We ran DFT (r2SCAN) on an O atom (bonded to 3 Ga at 1.87 to 1.89 Å) in non-crystalline In–Ga–Zn oxide with [In]:[Ga]:[Zn] = 3:1:2 (quenched structure 7, no defects) (remark: such values missed their lab check; a learned potential made the glass) and found that its ¹⁷O C_Q is 5.31 MHz and its electric field gradient asymmetry parameter is 0.18.